Simulation summary

* TiVB<sub>4</sub> in P6/mmm: r²SCAN optical dielectric constant (real part, 633 nm) 1.5, Im(ε) at 633 nm 18
* La<sub>2</sub>Pt<sub>4</sub>InSi<sub>3</sub> in P-4m2: r²SCAN unscreened plasma energy of the conduction electrons 4.33 eV, smallest principal value of unscreened ħω_p 2.28 eV, lowest volume plasmon energy E<sub>p</sub> 14.76 eV, plasmonic quality factor −ε<sub>1</sub>/ε<sub>2</sub> at 633 nm 0.22, solar absorptance at zero transmittance 42 %, daylight transmission at 10 nm thickness 36 %